InTiTaO6 in P21/c, no. 14 | DFT (r2SCAN) | magnetic moment 0.00 μB per atom
NbSb in P-6m2 | DFT (r2SCAN) | density 8.40 g/cm³ | energy above competing phases 125 meV/atom | cohesive energy 4.72 eV/atom | states at Fermi level 0.22 per eV per atom
KMgBi in P4/nmm, element: K | r2SCAN, harmonic | frequency of the lowest optical phonon at the zone's centre by r2SCAN (negative if imaginary) 58 cm⁻¹ | highest phonon at Γ without the LO shift by r2SCAN 252 cm⁻¹ | lowest phonon among the waves that double the cell (negative if imaginary) by r2SCAN 20 cm⁻¹ | most imaginary phonon (negative, or 0 if there is none) by r2SCAN 0 cm⁻¹ | top of the phonon spectrum by r2SCAN 256 cm⁻¹ | mean phonon frequency by r2SCAN 122 cm⁻¹
NaZnP in P63/mmc, no. 194 | DFT (PBEsol) | magnetic moment 0.00 μB per atom